Relaxed structures from a DFT study of Al(CH3)2 adsorbed on Al-terminated γ-TiAl(110) precovered with 17.5 Al per nm²

They can include metastable forms and reference structures, such as a clean host or a free molecule. Learned potentials proposed many of the starting structures, and made any amorphous part.

A slab (Al73C2H6Ti36), relaxed in rev-vdW-DF2 with the first 48 atoms held:
117
Lattice="12.1905 0 0 -4.0635 11.2331 0 0 0 27.5" pbc="T T F"
Al 0 1.404 6
Al 4.064 1.404 6
Al 8.127 1.404 6
Al 0 4.212 6
Al 4.064 4.212 6
Al 8.127 4.212 6
Al 0 7.021 6
Al 4.064 7.021 6
Al 8.127 7.021 6
Al 0 9.829 6
Al 4.064 9.829 6
Al 8.127 9.829 6
Ti 2.032 0 7.404
Ti 6.095 0 7.404
Ti 10.159 0 7.404
Ti 2.032 2.808 7.404
Ti 6.095 2.808 7.404
Ti 10.159 2.808 7.404
Ti -2.032 5.617 7.404
Ti 2.032 5.617 7.404
Ti 6.095 5.617 7.404
Ti -2.032 8.425 7.404
Ti 2.032 8.425 7.404
Ti 6.095 8.425 7.404
Al 0 1.404 8.808
Al 4.064 1.404 8.808
Al 8.127 1.404 8.808
Al 0 4.212 8.808
Al 4.064 4.212 8.808
Al 8.127 4.212 8.808
Al 0 7.021 8.808
Al 4.064 7.021 8.808
Al 8.127 7.021 8.808
Al 0 9.829 8.808
Al 4.064 9.829 8.808
Al 8.127 9.829 8.808
Ti 2.032 0 10.212
Ti 6.095 0 10.212
Ti 10.159 0 10.212
Ti 2.032 2.808 10.212
Ti 6.095 2.808 10.212
Ti 10.159 2.808 10.212
Ti -2.032 5.617 10.212
Ti 2.032 5.617 10.212
Ti 6.095 5.617 10.212
Ti -2.032 8.425 10.212
Ti 2.032 8.425 10.212
Ti 6.095 8.425 10.212
Al 0 1.404 11.623
Al 4.06 1.403 11.624
Al 8.13 1.402 11.624
Al 0.001 4.212 11.619
Al 4.063 4.211 11.619
Al 8.127 4.209 11.618
Al 0 7.024 11.618
Al 4.064 7.022 11.619
Al 8.126 7.021 11.619
Al -0.003 9.831 11.624
Al 4.067 9.83 11.625
Al 8.127 9.829 11.623
Ti 2.018 0.002 13.027
Ti 6.095 0 13.015
Ti 2.024 2.81 13.017
Ti 6.096 2.808 13.013
Ti 10.167 2.81 13.018
Ti -2.032 5.617 12.998
Ti 2.034 5.619 13.006
Ti 6.093 5.615 13.006
Ti -2.04 8.423 13.018
Ti 2.031 8.425 13.013
Ti 6.103 8.424 13.018
Ti 6.109 11.232 13.027
Al 0 1.407 14.434
Al 4.059 1.405 14.421
Al 8.132 1.401 14.419
Al 0.004 4.224 14.401
Al 4.063 4.214 14.409
Al 8.126 4.207 14.406
Al 0.002 7.026 14.406
Al 4.064 7.02 14.409
Al 8.123 7.009 14.401
Al -0.005 9.832 14.419
Al 4.068 9.829 14.421
Al 8.127 9.826 14.434
Al -2.032 5.617 15.832
Al 6.084 5.583 15.847
Al 2.043 5.651 15.847
Al 2.015 0.013 15.867
Al 6.095 0 15.857
Al 2.034 2.842 15.856
Al 6.094 2.792 15.856
Al 10.159 2.811 15.856
Al -2.032 8.422 15.856
Al 2.033 8.441 15.856
Al 6.093 8.391 15.856
Al 6.112 11.22 15.867
Al 4.063 1.414 17.324
Al 8.125 1.388 17.322
Al 0.008 1.523 17.33
Al 4.063 4.215 17.33
Al 8.128 4.176 17.326
Al 0.001 4.308 17.303
Al 8.126 6.925 17.303
Al 4.064 7.018 17.33
Al -0.001 7.057 17.326
Al 8.12 9.71 17.329
Al 0.002 9.846 17.322
Al 4.064 9.819 17.324
Al 0.001 0 19.589
H 9.595 0.026 19.905
H -1.465 11.213 19.905
C 10.476 0.02 20.564
C -2.346 11.211 20.564
H 1.79 0.858 21.225
H 10.418 0.911 21.211
H -2.286 10.315 21.204
H 6.337 10.368 21.218

A slab (Al73C2H6Ti36), relaxed in rev-vdW-DF2 with the first 48 atoms held:
117
Lattice="12.1905 0 0 -4.0635 11.2331 0 0 0 27.5" pbc="T T F"
Al 0 1.404 6
Al 4.064 1.404 6
Al 8.127 1.404 6
Al 0 4.212 6
Al 4.064 4.212 6
Al 8.127 4.212 6
Al 0 7.021 6
Al 4.064 7.021 6
Al 8.127 7.021 6
Al 0 9.829 6
Al 4.064 9.829 6
Al 8.127 9.829 6
Ti 2.032 0 7.404
Ti 6.095 0 7.404
Ti 10.159 0 7.404
Ti 2.032 2.808 7.404
Ti 6.095 2.808 7.404
Ti 10.159 2.808 7.404
Ti -2.032 5.617 7.404
Ti 2.032 5.617 7.404
Ti 6.095 5.617 7.404
Ti -2.032 8.425 7.404
Ti 2.032 8.425 7.404
Ti 6.095 8.425 7.404
Al 0 1.404 8.808
Al 4.064 1.404 8.808
Al 8.127 1.404 8.808
Al 0 4.212 8.808
Al 4.064 4.212 8.808
Al 8.127 4.212 8.808
Al 0 7.021 8.808
Al 4.064 7.021 8.808
Al 8.127 7.021 8.808
Al 0 9.829 8.808
Al 4.064 9.829 8.808
Al 8.127 9.829 8.808
Ti 2.032 0 10.212
Ti 6.095 0 10.212
Ti 10.159 0 10.212
Ti 2.032 2.808 10.212
Ti 6.095 2.808 10.212
Ti 10.159 2.808 10.212
Ti -2.032 5.617 10.212
Ti 2.032 5.617 10.212
Ti 6.095 5.617 10.212
Ti -2.032 8.425 10.212
Ti 2.032 8.425 10.212
Ti 6.095 8.425 10.212
Al 0.007 1.405 11.63
Al 4.063 1.405 11.625
Al 8.124 1.395 11.64
Al 0.002 4.204 11.619
Al 4.064 4.209 11.617
Al 8.124 4.198 11.617
Al -0.004 7.021 11.61
Al 4.063 7.036 11.619
Al 8.126 7.017 11.607
Al -0.002 9.832 11.62
Al 4.062 9.831 11.642
Al 8.13 9.833 11.617
Ti 2.041 0 13.016
Ti 2.054 2.811 13.047
Ti 6.078 2.799 13.028
Ti 10.17 2.795 13.025
Ti 2.027 5.626 12.975
Ti 6.101 5.62 12.982
Ti 10.151 5.599 12.986
Ti -2.037 8.415 12.983
Ti 1.997 8.432 13.03
Ti 6.127 8.428 13.021
Ti 6.127 11.229 13.044
Ti 1.993 11.228 13.058
Al 0.021 1.405 14.44
Al 4.075 1.412 14.428
Al 8.126 1.389 14.421
Al 0.014 4.211 14.399
Al 4.07 4.25 14.38
Al 8.124 4.199 14.403
Al -0.018 7.01 14.381
Al 4.06 7.043 14.386
Al 8.13 7.003 14.384
Al 4.063 9.84 14.409
Al 8.149 9.825 14.427
Al -0.034 9.825 14.45
Al 2.036 0.002 15.818
Al 10.158 5.56 15.815
Al 2.019 5.697 15.785
Al 6.111 5.661 15.8
Al -2.041 8.364 15.785
Al 6.042 0.024 15.918
Al 10.163 2.791 15.86
Al 2.106 2.893 15.915
Al 6.09 2.858 15.857
Al 6.092 8.428 15.855
Al 2.015 8.471 15.877
Al 6.147 11.229 15.896
Al 4.059 4.394 17.217
Al 8.13 1.411 17.311
Al 0.064 1.468 17.303
Al 0.012 4.24 17.309
Al 8.129 4.197 17.317
Al 8.14 6.941 17.29
Al -0.023 6.973 17.284
Al 4.06 7.091 17.309
Al -0.153 9.725 17.333
Al 8.178 9.688 17.294
Al 4.062 9.859 17.306
Al 4.156 1.468 17.455
Al -2.143 11.013 18.665
C 4.713 1.698 19.372
H 5.616 2.332 19.386
H 4.959 0.732 19.84
H 3.941 2.194 19.978
C 1.86 0.215 20.593
H 1.76 1.298 20.762
H -3.084 10.952 21.032
H -1.304 11.095 21.117

A slab (Al73C2H6Ti36), relaxed in rev-vdW-DF2 with the first 48 atoms held:
117
Lattice="12.1905 0 0 -4.0635 11.2331 0 0 0 27.5" pbc="T T F"
Al 0 1.404 6
Al 4.064 1.404 6
Al 8.127 1.404 6
Al 0 4.212 6
Al 4.064 4.212 6
Al 8.127 4.212 6
Al 0 7.021 6
Al 4.064 7.021 6
Al 8.127 7.021 6
Al 0 9.829 6
Al 4.064 9.829 6
Al 8.127 9.829 6
Ti 2.032 0 7.404
Ti 6.095 0 7.404
Ti 10.159 0 7.404
Ti 2.032 2.808 7.404
Ti 6.095 2.808 7.404
Ti 10.159 2.808 7.404
Ti -2.032 5.617 7.404
Ti 2.032 5.617 7.404
Ti 6.095 5.617 7.404
Ti -2.032 8.425 7.404
Ti 2.032 8.425 7.404
Ti 6.095 8.425 7.404
Al 0 1.404 8.808
Al 4.064 1.404 8.808
Al 8.127 1.404 8.808
Al 0 4.212 8.808
Al 4.064 4.212 8.808
Al 8.127 4.212 8.808
Al 0 7.021 8.808
Al 4.064 7.021 8.808
Al 8.127 7.021 8.808
Al 0 9.829 8.808
Al 4.064 9.829 8.808
Al 8.127 9.829 8.808
Ti 2.032 0 10.212
Ti 6.095 0 10.212
Ti 10.159 0 10.212
Ti 2.032 2.808 10.212
Ti 6.095 2.808 10.212
Ti 10.159 2.808 10.212
Ti -2.032 5.617 10.212
Ti 2.032 5.617 10.212
Ti 6.095 5.617 10.212
Ti -2.032 8.425 10.212
Ti 2.032 8.425 10.212
Ti 6.095 8.425 10.212
Al -0.001 1.406 11.62
Al 4.062 1.399 11.622
Al 8.129 1.405 11.621
Al 0.001 4.217 11.622
Al 4.064 4.211 11.62
Al 8.125 4.212 11.621
Al 0 7.02 11.627
Al 4.066 7.02 11.618
Al 8.124 7.02 11.619
Al 0 9.83 11.627
Al 4.066 9.83 11.619
Al 8.124 9.83 11.618
Ti 10.16 0.003 13.015
Ti 2.032 2.808 13.015
Ti 6.094 2.803 13.01
Ti 10.16 2.813 13.01
Ti 2.044 5.619 13.015
Ti 6.094 5.614 13.015
Ti 10.147 5.622 13.016
Ti -2.045 8.426 13.019
Ti 2.045 8.424 13.019
Ti 6.095 8.425 13.011
Ti -2.044 11.23 13.015
Ti 2.044 11.228 13.016
Al -0.001 1.407 14.418
Al 4.063 1.403 14.413
Al 8.129 1.405 14.416
Al 0 4.214 14.413
Al 4.065 4.21 14.418
Al 8.125 4.211 14.416
Al 0.001 7.026 14.403
Al 4.069 7.027 14.415
Al 8.121 7.027 14.415
Al -0.001 9.824 14.403
Al 4.069 9.823 14.415
Al 8.121 9.823 14.415
Al 6.095 8.425 15.844
Al 2.053 0.019 15.852
Al 6.073 0.016 15.851
Al 10.159 0.015 15.863
Al 2.032 2.808 15.857
Al 6.09 2.811 15.853
Al 10.163 2.806 15.853
Al -2.01 5.601 15.851
Al 2.01 5.598 15.851
Al 6.095 5.602 15.863
Al -2.042 8.426 15.855
Al 2.042 8.424 15.855
Al 0.016 1.421 17.319
Al 4.061 1.401 17.332
Al 8.111 1.419 17.318
Al 0.002 4.215 17.332
Al 4.047 4.195 17.319
Al 8.143 4.198 17.318
Al 0 7.024 17.316
Al 4.041 6.985 17.285
Al 8.149 6.988 17.284
Al 0 9.826 17.316
Al 4.041 9.862 17.284
Al 8.148 9.864 17.286
Al 6.094 8.424 18.838
H 6.092 5.818 19.484
H 6.091 11.031 19.483
C 6.09 6.792 19.991
C 6.097 10.057 19.99
H 5.196 6.845 20.636
H 6.982 6.846 20.64
H 5.208 10.001 20.642
H 6.994 10.007 20.632

A slab (Al73C2H6Ti36), relaxed in rev-vdW-DF2 with the first 48 atoms held:
117
Lattice="12.1905 0 0 -4.0635 11.2331 0 0 0 27.5" pbc="T T F"
Al 0 1.404 6
Al 4.064 1.404 6
Al 8.127 1.404 6
Al 0 4.212 6
Al 4.064 4.212 6
Al 8.127 4.212 6
Al 0 7.021 6
Al 4.064 7.021 6
Al 8.127 7.021 6
Al 0 9.829 6
Al 4.064 9.829 6
Al 8.127 9.829 6
Ti 2.032 0 7.404
Ti 6.095 0 7.404
Ti 10.159 0 7.404
Ti 2.032 2.808 7.404
Ti 6.095 2.808 7.404
Ti 10.159 2.808 7.404
Ti -2.032 5.617 7.404
Ti 2.032 5.617 7.404
Ti 6.095 5.617 7.404
Ti -2.032 8.425 7.404
Ti 2.032 8.425 7.404
Ti 6.095 8.425 7.404
Al 0 1.404 8.808
Al 4.064 1.404 8.808
Al 8.127 1.404 8.808
Al 0 4.212 8.808
Al 4.064 4.212 8.808
Al 8.127 4.212 8.808
Al 0 7.021 8.808
Al 4.064 7.021 8.808
Al 8.127 7.021 8.808
Al 0 9.829 8.808
Al 4.064 9.829 8.808
Al 8.127 9.829 8.808
Ti 2.032 0 10.212
Ti 6.095 0 10.212
Ti 10.159 0 10.212
Ti 2.032 2.808 10.212
Ti 6.095 2.808 10.212
Ti 10.159 2.808 10.212
Ti -2.032 5.617 10.212
Ti 2.032 5.617 10.212
Ti 6.095 5.617 10.212
Ti -2.032 8.425 10.212
Ti 2.032 8.425 10.212
Ti 6.095 8.425 10.212
Al 0.001 1.409 11.622
Al 4.064 1.402 11.62
Al 8.125 1.404 11.62
Al 0 4.211 11.627
Al 4.066 4.212 11.618
Al 8.124 4.212 11.619
Al 0 7.022 11.627
Al 4.066 7.021 11.619
Al 8.124 7.021 11.618
Al -0.001 9.824 11.622
Al 4.065 9.829 11.621
Al 8.126 9.831 11.62
Ti 2.032 0 13.015
Ti 10.16 0.005 13.01
Ti 2.044 2.811 13.014
Ti 6.094 2.805 13.015
Ti 10.147 2.813 13.015
Ti 2.044 5.615 13.019
Ti 6.095 5.616 13.011
Ti 10.146 5.618 13.019
Ti -2.044 8.422 13.015
Ti 2.044 8.42 13.016
Ti 6.096 8.427 13.015
Ti 2.03 11.228 13.01
Al 0 1.405 14.413
Al 4.065 1.401 14.418
Al 8.125 1.402 14.416
Al 0.001 4.217 14.403
Al 4.069 4.218 14.414
Al 8.121 4.218 14.414
Al -0.001 7.015 14.404
Al 4.07 7.014 14.415
Al 8.121 7.014 14.415
Al 0 9.827 14.413
Al 4.065 9.83 14.416
Al 8.126 9.832 14.418
Al 6.095 5.616 15.843
Al 2.031 -0.001 15.856
Al 6.091 0.001 15.853
Al 2.01 2.788 15.852
Al 6.095 2.792 15.863
Al 10.181 2.792 15.851
Al 2.042 5.614 15.854
Al 10.149 5.617 15.854
Al -2.011 8.443 15.853
Al 2.01 8.44 15.852
Al 6.095 8.44 15.863
Al 6.1 11.231 15.853
Al 0.002 1.405 17.332
Al 4.047 1.385 17.318
Al 8.143 1.389 17.317
Al 0 4.215 17.316
Al 4.041 4.175 17.285
Al 8.149 4.178 17.284
Al 0 7.016 17.316
Al 4.042 7.051 17.284
Al 8.148 7.054 17.286
Al -0.002 9.826 17.332
Al 4.049 9.842 17.318
Al 8.142 9.845 17.318
Al 6.096 5.615 18.839
H 6.085 3.007 19.478
H 6.089 8.22 19.489
C 6.093 3.979 19.987
C 6.096 7.245 19.994
H 5.204 4.036 20.638
H 6.989 4.024 20.631
H 5.205 7.185 20.644
H 6.991 7.197 20.639
